1. NiRhF6 (space group R-3), +1.2% biaxial strain in the (0001) plane: r2SCAN computed band gap 0.25 eV
2. BiInO2S (space group P4mm): SevenNet-l3i5 (machine-learned potential) volume 18.6 Å³ per atom
3. Ba2Mg3CdGe4 (space group C222): PET-OMat-S (machine-learned potential) transverse speed of sound in a polycrystal 2.574 km/s, elastic Debye temperature 287.7 K
4. Hf4Si2CN (space group P-3m1): r²SCAN-L formation energy -0.98 eV per atom
5. Sc2GeS (space group P63/mmc): PBEsol formation energy -1.38 eV per atom
6. Al2NP (space group Pmc21): mTASK hole mass (harmonic mean over directions) 0.440 m_e
7. GeZr4S3Se7 (space group P3m1): optB88-vdW formation energy -1.28 eV per atom
8. Na3BiS4 (space group I-42m): r2SCAN lowest optical phonon at the zone centre (negative if imaginary) 63.24 cm⁻¹
9. SrCaZn2Cl8 (space group I-4): PBEsol bulk modulus 39 GPa
10. RbSnAlF6 (space group P1), on the lattice of CsSnAlF6: AM05 computed band gap 4.46 eV
11. Si2CSn (space group Fmm2): PBEsol shear modulus (Hill average) 51.79 GPa, Young's modulus (Hill average) 130.9 GPa, Poisson's ratio (Hill average) 0.264, longitudinal speed of sound in a polycrystal 6.292 km/s, transverse speed of sound in a polycrystal 3.564 km/s, elastic Debye temperature 442.0 K
12. BiSbTe3 (space group P21/m): MACE-MPA-0 (machine-learned potential) formation energy -0.19 eV per atom
13. TaHfWMo (space group F-43m), lattice parameters set to TaNbWMo values: PBEsol density of states within about 0.2 eV of the Fermi level 1.055 states/eV per atom, mean Fermi velocity 5.907 10⁵ m/s
14. Ag2ZnSiSSe3 (space group Cm), (100) in-plane biaxial strain of -0.8%: PBEsol (remark: without LO-TO splitting) highest zone-center phonon frequency 463 cm⁻¹
15. SrBi2O4 (space group C2/m), +2% uniaxial strain along [001]: r²SCAN+rVV10 computed band gap 3.07 eV
16. TiRh2Al3 (space group P4/mmm), -0.75% biaxial strain in the (001) plane: HSE06 (remark: without LO-TO splitting) highest zone-center phonon frequency 394 cm⁻¹